DFT results

With HSE06, we obtain for carbon substituting for oxygen together with added hydrogen near the amorphous HfO2/amorphous In3GaZn2O8 interface (2.5 angstroms inside the In3GaZn2O8 (amorphous) from interface 1) (remark: one site in one model; includes a wider rearrangement of the stack; its depth differs with its charge; the passivant doesn't stay bonded at the defect; not checked against measurements) an E_bind of H (isolated-atom reference, positive = stable against loss of the atom), same charge +4 with and without the atom of 1.97 eV, an E_bind of H (isolated-atom reference, positive = stable against loss of the atom), same charge +3 with and without the atom of 3.43 eV, a binding energy of H relative to a free H atom (positive if bound), Fermi level at the VBM of amorphous In3GaZn2O8 of 3.93 eV, an energy required to remove the H atom to a free atom, with the Fermi level at midgap of amorphous In3GaZn2O8 of 2.80 eV and a H binding energy with E_F at the conduction band edge of a-In3GaZn2O8 (free-atom reference, positive = bound) of 1.92 eV. With HISS, we obtain for the H-decorated V_O near the interface between the (100) face of orthorhombic Hf0.5Zr0.5O2 and amorphous SiO2 (d = 0.3 Å from interface 2, in the o-Hf0.5Zr0.5O2 region) (remark: one site in one model; the defect moves or rebonds away from this site; the passivant doesn't stay bonded at the defect; includes a wider rearrangement of the stack; its depth differs with its charge; not checked against measurements) an E_bind of H (isolated-atom reference, positive = stable against loss of the atom), same charge +1 with and without the atom of 3.60 eV. With r2SCAN, we obtain for the H-decorated V_O near the interface of SiO2 on the polar faces of 4H-polytype SiC (5.0 Å inside the amorphous SiO2 layer from interface 1, which it forms with the Si face ((0001)) of 4H-SiC) (remark: one site in one model; the passivant doesn't stay bonded at the defect; its depth differs with its charge; not checked against measurements) an E_bind of H (isolated-atom reference, positive = stable against loss of the atom), same charge +2 with and without the atom of 1.80 eV. With r2SCAN, we obtain for the hydrogen–nitrogen-vacancy complex in the vicinity of the Si(001)–Si3N4 interface (0.3 angstroms inside the Si3N4 (amorphous) from interface 1) (remark: one site in one model; the defect moves or rebonds away from this site; includes a wider rearrangement of the stack; its depth differs with its charge; not checked against measurements) an energy gained on binding a free hydrogen atom when the Fermi level lies at the conduction band minimum of silicon of 1.79 eV. Calculations on nitrogen substituting for oxygen together with added hydrogen near the amorphous Al2O3/amorphous InGaZnO4 interface (6.6 angstroms inside the InGaZnO4 (amorphous) from interface 2) with HISS (remark: one site in one model; includes a wider rearrangement of the stack; an unsure charge correction; the passivant doesn't stay bonded at the defect; not checked against measurements) yield an E_bind of H (isolated-atom reference, positive = stable against loss of the atom), same charge +5 with and without the atom of 1.92 eV, an E_bind of H (isolated-atom reference, positive = stable against loss of the atom), same charge +4 with and without the atom of 3.15 eV and an E_bind of H (isolated-atom reference, positive = stable against loss of the atom), same charge +3 with and without the atom of 3.46 eV. With r2SCAN, we obtain for nitrogen substituting for oxygen together with added hydrogen near the amorphous HfO2/amorphous In2O3 interface (2.3 angstroms inside the In2O3 (amorphous) from interface 1) (remark: one site in one model; includes a wider rearrangement of the stack; not checked against measurements) an E_bind of H (isolated-atom reference, positive = stable against loss of the atom), same charge +2 with and without the atom of 3.58 eV. Calculations on N on Si's site with added H near the interface of SiO2 on Si(001) (model 2) (3.1 Å into the Si from interface 1) with HSE06 (remark: one site in one model; not checked against measurements) yield an E_bind of H (isolated-atom reference, positive = stable against loss of the atom), same charge 0 with and without the atom of 3.13 eV, a BE relative to gas-phase atomic H (E_F − E_V = 0 in Si, positive = favorable binding) of 2.95 eV, a binding energy relative to an isolated H atom with the Fermi level at Si midgap (positive = bound) of 3.13 eV and an energy gained on binding a free hydrogen atom when the Fermi level lies at the conduction band minimum of silicon of 2.90 eV. With HSE06, we obtain for O vacancy with added H near the amorphous ZrO2/amorphous Al2O3 interface (0.1 angstroms inside the Al2O3 (amorphous) from interface 1) (remark: one site in one model; the defect moves or rebonds away from this site; a lower structure may be missing; the passivant doesn't stay bonded at the defect; a nearby site is lower; a lower state of another sort isn't counted; includes a wider rearrangement of the stack; not checked against measurements) an E_bind of H (isolated-atom reference, positive = stable against loss of the atom), same charge +2 with and without the atom of 0.37 eV. With HISS, we obtain for an O vacancy with added H near the interface of amorphous Al2O3 on SnO(001) (1.1 Å into the amorphous Al2O3 from interface 1) (remark: one site in one model; a nearby site is lower; a lower state of another sort isn't counted; not checked against measurements) an E_bind of H (isolated-atom reference, positive = stable against loss of the atom), same charge +1 with and without the atom of 4.02 eV, an energy released on binding a free H atom when E_F lies at the top of the SnO valence band of 3.42 eV, a binding energy with respect to free atomic hydrogen for a mid-gap Fermi level in SnO (positive means favourable) of 3.22 eV and a binding energy relative to an isolated H atom with the Fermi level at the conduction band minimum of SnO (positive = bound) of 3.02 eV. With HISS, we obtain for an N dangling bond (backed by two Al and one Ga) with added H near the interface of Si3N4 on the polar faces of Al0.25Ga0.75N (1.0 Å into the Al0.25Ga0.75N from interface 2, the N face, (000-1), of Al0.25Ga0.75N against Si3N4) (remark: one site in one model; a lower structure may be missing; not checked against measurements) an E_bind of H (isolated-atom reference, positive = stable against loss of the atom), same charge 0 with and without the atom of 4.86 eV, an energy released on binding a free H atom when E_F lies at the top of the Al0.25Ga0.75N valence band of 4.86 eV, a binding energy with respect to free atomic hydrogen for a mid-gap Fermi level in Al0.25Ga0.75N (positive means favourable) of 4.46 eV and a binding energy relative to an isolated H atom with the Fermi level at the conduction band minimum of Al0.25Ga0.75N (positive = bound) of 2.16 eV. Calculations on an O vacancy with added H near the interface of amorphous Al2O3 on monolayer WSe2 (1.7 Å into the amorphous Al2O3 from interface 1) with HISS (remark: one site in one model; a lower structure may be missing; not checked against measurements) yield an energy to remove the bound H as a free atom, with E_F at the VBM of monolayer WSe2 of 3.21 eV. With HISS, we obtain for tungsten substituting for gallium together with added hydrogen near the amorphous HfO2/amorphous InGaZnO4 interface (1.4 angstroms inside the InGaZnO4 (amorphous) from interface 1) (remark: one site in one model; includes a wider rearrangement of the stack; an unsure charge correction; not checked against measurements) a binding energy of H relative to a free H atom (positive if bound), Fermi level at the VBM of amorphous InGaZnO4 of 6.17 eV, an energy required to remove the H atom to a free atom, with the Fermi level at midgap of amorphous InGaZnO4 of 4.40 eV and a H binding energy with E_F at the conduction band edge of a-InGaZnO4 (free-atom reference, positive = bound) of 2.62 eV. With HSE06, we obtain for the N_2O≡Si• dangling bond with added H, near the Si2N2O/Si(001) interface (3.4 angstroms inside the Si2N2O (amorphous) from interface 2) (remark: one site in one model; a lower structure may be missing; not checked against measurements) a binding energy relative to an isolated H atom with the Fermi level at Si midgap (positive = bound) of 2.47 eV and an energy gained on binding a free hydrogen atom when the Fermi level lies at the conduction band minimum of silicon of 3.03 eV. With r2SCAN+rVV10, we obtain for a near-interface V_S–H complex for h-BN on single-layer MoS2 (interface 1, 1.5 Å deep in the monolayer MoS2) (remark: one site in one model; the defect moves or rebonds away from this site; includes a wider rearrangement of the stack; not checked against measurements) an E_bind of H (isolated-atom reference, positive = stable against loss of the atom), same charge 0 with and without the atom of 2.70 eV, an energy to remove the bound H as a free atom, with E_F at the VBM of monolayer MoS2 of 3.30 eV and a passivation energy relative to a free H atom (positive for binding), mid-gap Fermi level of monolayer MoS2 of 2.70 eV. Calculations on nitrogen substituting for oxygen together with added hydrogen near the amorphous SiO2/amorphous InGaZnO4 interface (6.3 angstroms inside the InGaZnO4 (amorphous) from interface 2) with r2SCAN (remark: one site in one model; includes a wider rearrangement of the stack; an unsure charge correction; its depth differs with its charge; the passivant doesn't stay bonded at the defect; not checked against measurements) yield an E_bind of H (isolated-atom reference, positive = stable against loss of the atom), same charge +5 with and without the atom of 3.75 eV, an E_bind of H (isolated-atom reference, positive = stable against loss of the atom), same charge +4 with and without the atom of 3.54 eV, a binding energy of H relative to a free H atom (positive if bound), Fermi level at the VBM of amorphous InGaZnO4 of 4.82 eV and an energy required to remove the H atom to a free atom, with the Fermi level at midgap of amorphous InGaZnO4 of 4.07 eV. Calculations on Sn on Ga's site with added H near the interface of amorphous Al2O3 on β-Ga2O3(-201) (distance into β-Ga2O3 from interface 1: 7.0 Å) with HSE06 (remark: one site in one model; its depth differs with its charge; not checked against measurements) yield a binding energy (positive if bound) relative to a free H atom (Fermi level at the VBM of β-Ga2O3) of 4.85 eV, a binding energy (positive if bound) relative to a free H atom (Fermi level at mid-gap of β-Ga2O3) of 2.75 eV and a binding energy (positive if bound) relative to a free H atom (Fermi level at the CBM of β-Ga2O3) of 0.65 eV.